According to r²SCAN+rVV10, monoclinic C13H10ClI2N [C2/c] has a C 2p orbital occupancy per atom of 2.8, a C 2p-band center vs. VBM (occupied states) of -5.24 eV, a H 1s orbital occupancy per atom of 0.7, a H 1s-band center vs. VBM (occupied states) of -6.12 eV, a N 2p orbital occupancy per atom of 3.5 and a N 2p-band center vs. VBM (occupied states) of -7.09 eV.
At the r2SCAN meta-GGA level, tetragonal Au1 Fe2 Pt1 [P4/mmm] shows a color coordinate L* of 82, an a* (CIELAB colour) of 1, a CIELAB b* (+ yellow, − blue) of 7 and a CIELAB chroma C* of 7.
At the r²SCAN+rVV10 level, tetragonal copper tungsten selenide [P-42m] shows an effective mass of holes in the a–b plane of 0.81 m0 and a mh* (∥ c) of 1.9 m0.
According to r2SCAN meta-GGA, orthorhombic N1 S3 Sc4 [Cmmm] has a reflectance dip wavelength of 450 nm and a R at the reflectance dip of 16 %.
According to r2SCAN meta-GGA, cubic La3 Rh6 Sb2 [Im-3m] has a volume per atom of 20.2 Å³/atom.
At the r2SCAN meta-GGA level, orthorhombic La2 Nd2 O4 Se3 [Amm2] shows an effective mass of electrons along the crystallographic a axis of 0.097 m0, a me*[010] of 1.6 m0 and an electron mass parallel to the c-axis of 2.8 m0.
According to r2SCAN meta-GGA, the 193Ir Mössbauer resonance in tetragonal Ir2 Mo1 Ta1 [I4/mmm] has an Ir IS vs. Ir metal of 0.95 mm/s.
According to r2SCAN meta-GGA, tetragonal Ag1 In3 Mg4 [P4/mmm] has a real permittivity ε′ at 633 nm of -32 and a dielectric loss factor ε″ at 633 nm wavelength of 14.